Calculated properties

r2SCAN+rVV10 run on Sc₅Zr₂S₈ (space group I4/mmm) finished: mean voltage with Li down to 0.05 V = 0.25 V, capacity for Li down to 0.05 V = 646 mAh/g, change of volume with Li down to 0.05 V = 92 %
DFT-r2SCAN run on thiospinel MnSc₂S₄ finished: mean voltage with Li down to 0.05 V = 0.63 V, capacity for Li down to 0.05 V = 785 mAh/g, change of volume with Li down to 0.05 V = 66 %
DFT-r2SCAN run on Sc₇Zr₂S₁₁ (space group P-1), metal: Li, role: anode finished: mean voltage with Li down to 0.05 V = 0.32 V, capacity for Li down to 0.05 V = 694 mAh/g, change of volume with Li down to 0.05 V = 90 %